First-principles data

AgTiNbO$_{5}$ [I4/mmm]
functional: r2SCAN
calculated band gap: 1.7 eV